According to DFT (r2SCAN), a metal with a share of the trapped electrons at interstitial H (charge -1; with two electrons trapped on metals) in low-density a-InGaZnO4 (ρ = 5.24 g/cm³) (remark: such values missed their lab check; a learned potential made the glass; most sites include a lasting rearrangement of the glass; most sites are probably less stable than at charge +1) has a size of the quadrupole coupling C_Q of ⁷¹Ga (mean over 11 sites where that is Ga) of 22.3 MHz, a size of the quadrupole coupling C_Q of ⁷¹Ga (lowest of 11 sites where that is Ga) of 12.1 MHz, a size of the quadrupole coupling C_Q of ⁷¹Ga (highest of 11 sites where that is Ga) of 35.0 MHz and a scatter (1σ) of the size of the quadrupole coupling C_Q of ⁷¹Ga (over 11 sites where that is Ga) of 8.1 MHz. According to LAK on r2SCAN geometries, the nearest metal to an H on metal at an O vacancy holding one H (charge +1) in amorphous In-Ga mixed oxide with a molar In-to-Ga ratio of 3:1 (remark: such values missed their lab check; a learned potential made the glass; some sites aren't minima in HSE06; some sites include a lasting rearrangement of the glass) has a size of the quadrupole coupling C_Q of ⁷¹Ga (mean over 10 sites where that is Ga) of 15.7 MHz, a size of the quadrupole coupling C_Q of ⁷¹Ga (lowest of 10 sites where that is Ga) of 7.7 MHz, a size of the quadrupole coupling C_Q of ⁷¹Ga (highest of 10 sites where that is Ga) of 21.7 MHz, a scatter (1σ) of the size of the quadrupole coupling C_Q of ⁷¹Ga (over 10 sites where that is Ga) of 4.3 MHz, a size of the quadrupole coupling C_Q of ⁷¹Ga (mean over the 7 sites where it's bonded to 3 O and 1 H) of 15.9 MHz and a size of the quadrupole coupling C_Q of ⁷¹Ga (mean over the 3 sites where it's bonded to 4 O and 1 H) of 15.3 MHz.